dolomite MgCaC₂O₆ [R3̄], Ga_C defect, on 1 of 8 sublattice sites
functional: PBEsol
calculated widest DOS gap near the Fermi level E_F: 4.620 eV
calculated HOMO-LUMO gap: 0.000 eV

double perovskite WMgSr₂O₆ [I4/m]
functional: PBEsol
mean atomic volume: 12.3 Å³/atom